Calculated properties

| Formula | Symmetry | System | Method | Remark | Result | experiment |
|---|---|---|---|---|---|---|
| VSbO$_4$(010) surface | C2/c | - | r²SCAN+rVV10 | perhaps lowered by a distortion | E$_{surf}$ 0.32 J m⁻² | - |
| barium tantalum oxide (BaTa$_2$O$_6$) | P6$_3$/mcm | - | r²SCANh | - | heat of formation -3.28 eV/atom | - |
| indium gallium aluminum arsenide (In$_8$Ga$_3$AlAs$_{12}$) | I$\bar{4}$ | - | HSE06 hybrid DFT | - | magnetic moment 0.00 μ_B/atom | - |
| cesium nickel tungsten oxide (Cs$_2$NiW$_3$O$_{12}$) | R32 | - | r²SCAN+U | - | incompressibility 125 GPa | - |
| zinc indium phosphide (Zn$_3$In$_6$P$_8$) | I$\bar{4}$m2 | (211) face | r²SCAN+rVV10 | - | E$_{surf}$ 0.88 J m⁻² | - |
| Os$_3$As$_2$S$_4$ | P2$_1$ | - | r2SCAN meta-GGA | - | magnetic moment 0.00 μ_B/atom | - |
| Ca$_9$Si$_4$O$_{16}$(O$_2$) | P2$_1$/c | (10$\bar{1}$) face | r2SCAN meta-GGA | may be polar | E$_{surf}$ 1.26 J m⁻² | - |
| barium zinc antimonide (BaZn$_2$Sb$_2$) | Pnma | - | r²SCAN+rVV10 | - | heat of formation -0.67 eV/atom | - |
| ScAl2Ge2 | P-3m1 | (01-13) surface | r2SCAN meta-GGA | - | workfunction 4.19 eV | - |
| zirconium niobium carbide (Zr$_3$Nb$_8$C$_7$) | P$\bar{3}$m1 | - | r2SCAN meta-GGA | - | magnetic moment 0.00 μ_B/atom | - |
| Y$_4$O$_3$I$_4$ | Pmm2 | - | rev-vdW-DF2 | - | magnetic moment 0.00 μ_B/atom | - |
| Rb$_8$Hg$_2$Al$_5$VTe$_{16}$ | P$\bar{4}$2m | - | r²SCAN+rVV10 | - | volume 34.1 Å³ per atom | - |
| FeB-type ThSi | - | - | r²SCAN+rVV10 | - | density 8.94 g/cc; energy above the convex hull of competing phases -27 meV atom⁻¹; cohesive energy 6.31 eV/atom; N(E$_F$) 0.55 per eV per atom | density = 8.962 g/cm³ (X-ray) |
| CaLa$_2$Y$_2$W$_2$O$_{12}$ | C2/m | - | r2SCAN meta-GGA | - | volume 14.2 Å³ per atom | - |
| lithium zinc sulfide (Li$_4$Zn$_3$S$_5$) | I$\bar{4}$m2 | - | r2SCAN meta-GGA | - | density 3.06 g/cc; energy above the convex hull of competing phases 43 meV atom⁻¹; cohesive energy 3.33 eV/atom | - |
| Nb5Ge2P | I4/mcm | - | r2SCAN meta-GGA | - | shear modulus G 99 GPa; Young modulus 255 GPa | - |
| barium zirconium sulfide (Ba$_2$ZrS$_4$) | I4/mmm | - | vdW-DF3-opt2 | - | magnetic moment 0.00 μ_B/atom | - |
| hexagonal Ti$_5$Si$_3$ | - | - | r2SCAN meta-GGA | - | magnetic moment 0.00 μ_B/atom | - |
| Ba-Pd compound Ba$_3$Pd$_2$ | P6$_3$/mmc | - | r2SCAN meta-GGA | - | density 5.07 g/cc; energy above the convex hull of competing phases 36 meV atom⁻¹; cohesive energy 3.33 eV/atom; N(E$_F$) 0.37 per eV per atom | - |
| MnPtSb | F-43m | (100) surface | r2SCAN meta-GGA | - | E$_{surf}$ 1.24 J m⁻² | - |
| wurtzite-derived MgGeN$_2$(210) surface | - | - | r2SCAN meta-GGA | - | E$_{surf}$ 2.01 J m⁻² | - |
| YAsO$_4$ | Cmcm | - | HSE06 with spin-orbit coupling where it matters, at 300 K | - | density of states effective mass for electrons m$_{de}$ with the HSE06 hybrid functional 0.49 m0 | - |
| PbZn8Ge3O16 | P2 | - | HSE06 hybrid DFT | - | calculated band gap E$_g$ 2.95 eV | - |
| cesium silver zirconium sulfide (CsAgZrS$_3$) | Cmcm | - | r²SCAN+rVV10 | - | magnetic moment 0.00 μ_B/atom | - |
| NaSbTe$_2$ | Fd$\bar{3}$m | - | r²SCAN+rVV10 | - | shear modulus G 21 GPa; Young modulus 52 GPa | - |
| Mg3Ni2 | P-3m1 | (0001) surface, no spin | r2SCAN meta-GGA | - | workfunction 3.21 eV | - |
| sodium arsenide (Na$_3$As) | P6$_3$cm | - | DD-r²SCANH with spin-orbit coupling | - | calculated band gap E$_g$ 1.04 eV | - |
| AlSi$_2$O$_5$F | P$\bar{1}$ | - | r²SCAN+rVV10 | - | density 2.96 g/cc; energy above the convex hull of competing phases 28 meV atom⁻¹; cohesive energy 6.39 eV/atom | - |
| zinc aluminum sulfide (Zn$_2$Al$_2$S$_5$) | P2$_1$ | - | r2SCAN meta-GGA | - | heat of formation -1.15 eV/atom | - |
| AuIn2AlAs2Te2 | P-4m2 | - | r²SCAN+rVV10 | - | magnetic moment 0.00 μ_B/atom | - |
| aluminum hafnium nitride (AlHf$_3$N$_2$) | P6$_3$/mmc | - | r2SCAN meta-GGA | - | incompressibility 193 GPa | - |
| Zn$_2$Ga$_4$Se$_5$S$_3$ | P2$_1$ | - | r2SCAN meta-GGA | - | volume 22.8 Å³ per atom | - |